Computed values

1. attack of aqueous F⁻, accompanied by NH4⁺, that breaks the Si–Si bond of the Si cluster model Si(SiH3)2(OH)-SiH3, associative reaction path, 1 M etchant as a preformed complex, 3 added explicit waters: r²SCAN-D4/SMD//B3LYP-D4 (remark: this method missed its lab check; in ωB97M-V/SMD it lies below a neighboring minimum, so is no barrier from that side) ΔG(TS2, Si–Si cleavage) vs. separated reactants at 25 °C 69.9 kJ mol⁻¹, Gibbs free energy of TS3 (H transfer) relative to the separated reactants at 25 °C 54.9 kJ mol⁻¹
2. the aqueous cleavage of the Hf-N bond of Hf(OH)3-NHHf(OH)3 (a cluster model of the oxidised surface of a nitride of Hf) by H2O2 (keeping its O-O bond), 3 further explicit waters, etchant at 1 mol/L, a path on which the metal first binds the new group: PBE0-D3(BJ)/SMD//B3LYP-D4 (remark: this method missed its lab check; in ωB97M-V/SMD it lies below a neighboring minimum, so is no barrier from that side; includes the metal's uptake of water; the metal may hold too few waters; forms with a further bridge, which can be much lower, were left out) ΔG(separated reactants → TS2) for Hf–O bond formation with transfer of H at 25 °C -153.5 kJ mol⁻¹
3. neutral aqueous hydrolysis of SiCl2(OH)-Cl at the Si–Cl bond, associative mechanism, in pure water, 3 extra water molecules treated explicitly: LC-ωPBE-D3(BJ)/SMD//B3LYP-D4 (remark: this method missed its lab check; in ωB97M-V/SMD it lies below a neighboring minimum, so is no barrier from that side) G(TS2) − G(separated reactants) for H transfer at 25 °C 16.6 kJ mol⁻¹
4. the aqueous cleavage of the Si-O bond of Si(OH)2-O in the ring Si(OH)2O(SiH2O) (a cluster model of strained SiO2) by water, 3 further explicit waters, in pure water, associative path: ωB97M-V/SMD//B3LYP-D4 (remark: this method missed its lab check; in ωB97M-V/SMD it lies below a neighboring minimum, so is no barrier from that side) G(TS2) − G(separated reactants) for H transfer at 25 °C 12.5 kJ mol⁻¹
5. NH3-induced splitting of the Si–N bond in a water-solvated silicon nitride cluster (Si(NHSiH3)2(OH)-NHSiH3), 3 added explicit waters, c(etchant) = 1 mol/L, along the associative path: PBE0-D3(BJ)/SMD//B3LYP-D4 (remark: this method missed its lab check; in ωB97M-V/SMD it lies below a neighboring minimum, so is no barrier from that side) G(TS2) − G(separated reactants) for the Si–N bond-breaking step at 25 °C 81.7 kJ mol⁻¹
6. cleavage of the Si–Br bond in Si(SiH3)3–Br (a cluster model of halogen-etched silicon) by H3PO4 in aqueous solution, 3 added explicit waters, c(etchant) = 1 mol/L, along the associative path: ωB97M-V/SMD//B3LYP-D4 (remark: this method missed its lab check; no saddle was found, so a constrained structure stands in for it) G(TS2) − G(separated reactants) for the Si–Br bond-breaking step at 25 °C 49.7 kJ mol⁻¹
7. the aqueous oxidation of the Ge-Ge bond of GeF3-GeH3 (a cluster model of germanium) by peracetic acid, 3 further explicit waters, etchant at 1 mol/L, multistep oxidation: LC-ωPBE-D3(BJ)/SMD//B3LYP-D4 (remark: this method missed its lab check; in ωB97M-V/SMD it lies below a neighboring minimum, so is no barrier from that side) G(TS2) − G(separated reactants) for H transfer at 25 °C 34.4 kJ mol⁻¹
8. aqueous-phase Si-C bond scission by acidic hydrolysis (H3O⁺) in the Si(OH)3-CH2SiH3 cluster model of SiC or SiCO, 2 more waters included explicitly, 1 mol dm⁻³ etchant, proceeds dissociatively: DLPNO-CCSD(T)/CBS//B3LYP-D4 plus ωB97M-V/SMD solvation (remark: this method missed its lab check; no saddle was found, so a constrained structure stands in for it; probably too high, as the hydronium must stay beside the bond) Gibbs energy of the second transition state relative to the separated reactants (Si-C breaks, 25 °C) 139.1 kJ/mol
9. In-P bond oxidation by H2O2 + H3O⁺ (aqueous, In(OH)2(H2O)-PH2 cluster as a model for InP), microsolvated by 3 additional waters, 1 M etchant with its components preassociated, oxidation via a stepwise route: PBE0-D3(BJ)/SMD//B3LYP-D4 (remark: this method missed its lab check; no saddle was found, so a constrained structure stands in for it; includes the metal's uptake of water; the metal may hold too few waters) G_rel(TS2) at 25 °C (In–O bond making, isolated reactants = 0) -332.6 kJ mol⁻¹
10. Ge–O scission in Ge(OH)3-OH by HCl(aq), associative reaction path, 1 M etchant as a preformed complex, 3 added explicit waters: r²SCAN-D4/SMD//B3LYP-D4 (remark: this method missed its lab check; in ωB97M-V/SMD it lies below a neighboring minimum, so is no barrier from that side) G(TS2) − G(separated reactants) for H transfer at 25 °C 7.0 kJ mol⁻¹
11. aqueous cleavage of the Ga-O bond of Ga(OH)2(H2O)-OGa(OH)2(H2O) (a cluster model of Ga2O3) by oxalic acid, 3 additional explicit waters, etchant concentration 1 mol/L, via initial coordination of the entering group to the metal: r²SCAN-D4/SMD//B3LYP-D4 (remark: this method missed its lab check; no saddle was found, so a constrained structure stands in for it; includes the metal's uptake of water; the metal may hold too few waters; forms with a further bridge, which can be much lower, were left out) G_rel(TS2) at 25 °C (Ga–O bond making, isolated reactants = 0) -16.1 kJ mol⁻¹
12. neutral aqueous hydrolysis of Si(OH)F2-F at the Si–F bond, associative mechanism, in pure water, 3 extra water molecules treated explicitly: r²SCAN-D4/SMD//B3LYP-D4 (remark: this method missed its lab check; in ωB97M-V/SMD it lies below a neighboring minimum, so is no barrier from that side) G(TS2) − G(separated reactants) for H transfer at 25 °C -2.9 kJ mol⁻¹
13. aqueous-phase scission of the Si-O linkage by HF in the Si(CH3)(OH)2-OH cluster representing a low-κ SiCOH dielectric, 3 added explicit waters, c(etchant) = 1 mol/L, along the associative path: r²SCAN-D4/SMD//B3LYP-D4 (remark: this method missed its lab check; in ωB97M-V/SMD it lies below a neighboring minimum, so is no barrier from that side) TS2 free energy vs. free reactants (2 H transfers, 25 °C) 52.4 kJ mol⁻¹, free energy at 25 °C of the third activated complex (cleavage of the Si-O bond) with the separated reactants taken as zero 28.2 kJ mol⁻¹
14. the aqueous cleavage of the Si-Si bond of SiH(SiH3)2-SiH3 (a cluster model of silicon) by NH2O⁻, 3 further explicit waters, etchant at 1 mol/L, associative path: PBE0-D3(BJ)/SMD//B3LYP-D4 (remark: this method missed its lab check; no saddle was found, so a constrained structure stands in for it) ΔG(TS2, Si–Si cleavage) vs. separated reactants at 25 °C 69.2 kJ mol⁻¹
15. the aqueous cleavage of the Si-C bond of Si(CH2SiH3)2(OH)-CH2SiH3 (a cluster model of SiC or SiCO) by acid hydrolysis with H3O⁺, 3 further explicit waters, etchant at 1 mol/L, dissociative path: r²SCAN-D4/SMD//B3LYP-D4 (remark: this method missed its lab check; in ωB97M-V/SMD it lies below a neighboring minimum, so is no barrier from that side; probably too high, as the hydronium must stay beside the bond) free energy of the second transition state (Si–C bond breaking and hydrogen transfer) relative to the isolated reactants at 25 °C 118.1 kJ mol⁻¹, Gibbs free energy of TS3 (H transfer) relative to the separated reactants at 25 °C 97.4 kJ mol⁻¹
16. the aqueous cleavage of the Si-O bond of Si(OSiH3)(CH3)2-OSiH3 (a cluster model of a low-k organosilicate) by acid hydrolysis with H3O⁺, 3 further explicit waters, etchant at 1 mol/L, associative path: r²SCAN-D4/SMD//B3LYP-D4 (remark: this method missed its lab check; in ωB97M-V/SMD it lies below a neighboring minimum, so is no barrier from that side; probably too high, as the hydronium must stay beside the bond) G(TS2) − G(separated reactants) for the Si–O bond-breaking step at 25 °C 85.9 kJ mol⁻¹
17. aqueous-phase Ge–H bond breaking by the OH⁻ ion in Ge(GeH3)2F-H (a molecular model of germanium), 3 added explicit waters, c(etchant) = 1 mol/L, along the associative path: ωB97M-V/SMD//B3LYP-D4 (remark: this method missed its lab check; no saddle was found, so a constrained structure stands in for it) G(TS2) − G(separated reactants) for the Ge–H bond-breaking step at 25 °C 93.5 kJ mol⁻¹
18. Si–O bond-breaking reaction of the SiO2 model cluster Si(OH)F2-OSiH3 with HF and H3PO4 in water, associative reaction path, 1 M etchant as a preformed complex, 3 added explicit waters: ωB97M-V/C-PCM//B3LYP-D4 (remark: this method missed its lab check; in ωB97M-V/SMD it lies below a neighboring minimum, so is no barrier from that side) G(TS2) − G(separated reactants) for H transfer at 25 °C 56.8 kJ mol⁻¹, free energy at 25 °C of the third activated complex (cleavage of the Si-O bond) with the separated reactants taken as zero 41.3 kJ mol⁻¹
19. aqueous cleavage of the Sn-O bond of Sn(CH3)(OH)2-OSn(OH)2CH3 (a cluster model of a tin-oxo resist) by two HF, 3 additional explicit water molecules, 1 M preassociated etchant, incoming ligand binds to the metal first: LC-ωPBE-D3(BJ)/SMD//B3LYP-D4 (remark: this method missed its lab check; in ωB97M-V/SMD it lies below a neighboring minimum, so is no barrier from that side; includes the metal's uptake of water; the metal may hold too few waters; forms with a further bridge, which can be much lower, were left out) TS2 free energy vs. free reactants (2 H transfers, 25 °C) -32.0 kJ mol⁻¹
20. the aqueous cleavage of the Si-O bond of Si(OH)3-OSi(OH)3 (a cluster model of SiO2) by HF with H3PO4, 3 further explicit waters, etchant at 1 mol/L, its parts already together, associative path: ωB97M-V/SMD//B3LYP-D4 (remark: this method missed its lab check; in ωB97M-V/SMD it lies below a neighboring minimum, so is no barrier from that side) G(TS2) − G(separated reactants) for H transfer at 25 °C 33.4 kJ mol⁻¹
21. the aqueous cleavage of the Ge-O bond of GeCl2(OH)-OGeH3 (a cluster model of GeO2) by acid hydrolysis with H3O⁺, 3 further explicit waters, etchant at 1 mol/L, associative path: PBE0-D3(BJ)/SMD//B3LYP-D4 (remark: this method missed its lab check; in ωB97M-V/SMD it lies below a neighboring minimum, so is no barrier from that side) G(TS2) − G(separated reactants) for H transfer at 25 °C 46.4 kJ mol⁻¹, Gibbs free energy of TS3 (H transfer) relative to the separated reactants at 25 °C 46.2 kJ mol⁻¹
22. the aqueous cleavage of the Si-Ge bond of Si(GeH3)(OH)2-GeH3 (a cluster model of SiGe) by OH⁻, 3 further explicit waters, etchant at 1 mol/L, associative path: PBE0-D3(BJ)/SMD//B3LYP-D4 (remark: this method missed its lab check; in ωB97M-V/SMD it lies below a neighboring minimum, so is no barrier from that side) G(TS2) − G(separated reactants) for the Si–Ge bond-breaking step at 25 °C 0.7 kJ mol⁻¹
23. B(OH)2-OSi(OH)3 + H3O⁺ acid hydrolysis reaction in water (B-O cleavage, borosilicate glass cluster model), 3 added explicit waters, c(etchant) = 1 mol/L, along the associative path: PBE0-D3(BJ)/SMD//B3LYP-D4 (remark: this method missed its lab check; in ωB97M-V/SMD it lies below a neighboring minimum, so is no barrier from that side; probably too high, as the hydronium must stay beside the bond) G(TS2) − G(separated reactants) for H transfer at 25 °C 59.2 kJ mol⁻¹
24. aqueous Si(OH)3-OSiH3 + HF reaction (Si–O cleavage, SiO2 cluster model), 2 added explicit waters, c(etchant) = 1 mol/L, along the associative path: LC-ωPBE-D3(BJ)/SMD//B3LYP-D4 (remark: this method missed its lab check; in ωB97M-V/SMD it lies below a neighboring minimum, so is no barrier from that side) G(TS2) − G(separated reactants) for H transfer at 25 °C 47.1 kJ mol⁻¹, free energy at 25 °C of the third activated complex (cleavage of the Si-O bond) with the separated reactants taken as zero 46.1 kJ mol⁻¹
25. the aqueous cleavage of the Si-O bond of Si(OSiH3)2(CH3)-OSiH3 (a cluster model of a low-k organosilicate) by water (helped by H2PO4⁻), 3 further explicit waters, etchant at 1 mol/L, associative path: LC-ωPBE-D3(BJ)/SMD//B3LYP-D4 (remark: this method missed its lab check; in ωB97M-V/SMD it lies below a neighboring minimum, so is no barrier from that side) G(TS2) − G(separated reactants) for H transfer at 25 °C 71.5 kJ mol⁻¹
26. aqueous-phase silicon–nitrogen bond hydrolysis assisted by H3PO4 in silicon nitride modeled as the Si(NH2)3-NHSiF3 cluster, 3 added explicit waters, c(etchant) = 1 mol/L, along the associative path: ωB97M-V/C-PCM//B3LYP-D4 (remark: this method missed its lab check; in ωB97M-V/SMD it lies below a neighboring minimum, so is no barrier from that side) G(TS2) − G(separated reactants) for H transfer at 25 °C 11.1 kJ mol⁻¹, free energy of the third transition state (2 hydrogen transfers) relative to the isolated reactants at 25 °C 11.1 kJ mol⁻¹, ΔG_TS4 relative to the sum of the isolated reactants (H transfer, T = 25 °C) 22.6 kJ mol⁻¹, free energy ΔG at 25 °C of transition state 5 (transfer of hydrogen) relative to the free reactants 19.3 kJ mol⁻¹
27. H3O⁺-assisted cleavage of the In–O bond by HF in water for the InF2(H2O)-OIn(OH)2(H2O) cluster model of In2O3, 3 additional explicit water molecules, 1 M preassociated etchant, incoming ligand binds to the metal first: PBE0-D3(BJ)/SMD//B3LYP-D4 (remark: this method missed its lab check; in ωB97M-V/SMD it lies below a neighboring minimum, so is no barrier from that side; includes the metal's uptake of water; the metal may hold too few waters; forms with a further bridge, which can be much lower, were left out) G(TS2) − G(separated reactants) for the In–O bond-breaking step at 25 °C -79.1 kJ mol⁻¹
28. the aqueous cleavage of the Si-O bond of Si(OH)-O at a corner of the cage Si4O6, whose other corners bear H (a cluster model of SiO2) by water, 3 further explicit waters, in pure water, associative path: LC-ωPBE-D3(BJ)/SMD//B3LYP-D4 (remark: this method missed its lab check; in ωB97M-V/SMD it lies below a neighboring minimum, so is no barrier from that side) G(TS2) − G(separated reactants) for H transfer at 25 °C 37.6 kJ mol⁻¹
29. the aqueous cleavage of the Ga-As bond of Ga(OH)2(H2O)-AsH2 (a cluster model of GaAs) by acid hydrolysis with H3O⁺, 3 further explicit waters, etchant at 1 mol/L, hydrolysis: PBE0-D3(BJ)/SMD//B3LYP-D4 (remark: this method missed its lab check; in ωB97M-V/SMD it lies below a neighboring minimum, so is no barrier from that side; includes the metal's uptake of water; the metal may hold too few waters) G(TS2) − G(separated reactants) for the Ga–As bond-breaking step at 25 °C 10.9 kJ mol⁻¹
30. HF-induced Si–N bond rupture in SiH(NH2)2–NHSiH3 (a model compound for polysilazane or hydrogen-rich nitride) in aqueous media, 3 added explicit waters, c(etchant) = 1 mol/L, along the associative path: PBE0-D3(BJ)/SMD//B3LYP-D4 (remark: this method missed its lab check; in ωB97M-V/SMD it lies below a neighboring minimum, so is no barrier from that side) G(TS2) − G(separated reactants) for H transfer at 25 °C -13.3 kJ mol⁻¹, ΔG_TS4 relative to the sum of the isolated reactants (H transfer, T = 25 °C) -33.0 kJ mol⁻¹
31. aqueous B(OH)2-OB(OH)2 + H3PO4 reaction (B–O cleavage, B2O3 cluster model), 3 added explicit waters, c(etchant) = 1 mol/L, along the associative path: PBE0-D3(BJ)/SMD//B3LYP-D4 (remark: this method missed its lab check; in ωB97M-V/SMD it lies below a neighboring minimum, so is no barrier from that side) G(TS2) − G(separated reactants) for H transfer at 25 °C 38.0 kJ mol⁻¹
32. Si–O scission in Si(OH)F2-OH by H3PO4(aq), 3 added explicit waters, c(etchant) = 1 mol/L, along the associative path: PBE0-D3(BJ)/SMD//B3LYP-D4 (remark: this method missed its lab check; in ωB97M-V/SMD it lies below a neighboring minimum, so is no barrier from that side) G(TS2) − G(separated reactants) for H transfer at 25 °C 17.4 kJ mol⁻¹